First-principles data

When a freestanding (100) thin film (t = 1.75 nm) of CoSi (space group P213, #198) (32 atomic layers, both faces Co/Si-terminated and cut 0.87 Å above the next Co/Si layer, with 5.2 O atoms/nm² adsorbed in an ordered layer on the top face) is calculated with RPBE on rescaled r²SCAN geometries (remark: this method missed its lab check on elements' work functions), the (Φ_top + Φ_bottom)/2 is 4.76 eV.
When a free-standing 2.98 nm thick (001) film of TiSi2 (space group Fddd) (with a the shortest axis and c the longest, 14 atomic layers, with 5.1 N atoms/nm² adsorbed in an ordered layer on the top face) is calculated with r2SCAN meta-GGA (remark: this method missed its lab check on elements' work functions; magnetic here, unlike the bulk, perhaps spuriously), the (Φ_top + Φ_bottom)/2 is 3.98 eV.
We ran r²SCAN+rVV10 on initially bare Au(100), after adsorbing 5.9 S per nm² (1.34 nm² cell) (remark: a rebuilt layer, which a real surface needn't reach; this method missed its lab check on level shifts) and found that its vacuum level relative to the Fermi level is 5.62 eV and its ΔΦ relative to the unmodified surface is 0.50 eV.
When a freestanding (11-20) thin film (t = 0.43 nm) of Al3Ir (space group P63/mmc, #194) (2 atomic layers) is calculated with RPBE on rescaled r²SCAN geometries (remark: this method missed its lab check on elements' work functions), the workfunction ϕ is 4.47 eV.